hexagonal NW (P6₃/mmc), -3% equibiaxial strain in (0001) by DFT-PBE → density of electronic states g(E) within roughly 0.2 eV on either side of the Fermi level 0.341 states/eV per atom, strain energy per atom 50.44 meV atom⁻¹, average in-plane stress (σ_xx + σ_yy)/2 (tensile > 0) -26.83 GPa
Se₄SnV, ultrathin sheet, uniaxial strain of +1% in the sheet plane, transverse to the shortest primitive vector by DFT-PBEsol → density of electronic states g(E) within roughly 0.2 eV on either side of the Fermi level 0.452 states/eV per atom, strain energy per atom 0.724 meV atom⁻¹, 2D uniaxial stress σ (positive in tension) 0.624 N/m
hexagonal Si₂Sn (P6/mmm) by DFT-r2SCAN → formation energy per atom 0.59 eV atom⁻¹
cubic HfKLaNbO₆ (F-43m), at 2.5 GPa by DFT-PBEsol → volume 13.1 Å3/atom
In2GaAs3 (I-4m2), -1.2% biaxial strain in the (001) plane by HSEsol → calculated minimum vertical band gap 0.553 eV
tetragonal GeO₈SiZr₂ (I-4), -1% [100] uniaxial strain by DFT (LDA) → calculated minimum vertical band gap 4.303 eV
GaInSSe, ultrathin sheet by MS2 (remark: doubtful) → electron affinity (EA) 4.56 eV
trigonal S₃SeSnTi (P3m1) by rVV10 → volume 22.7 Å3/atom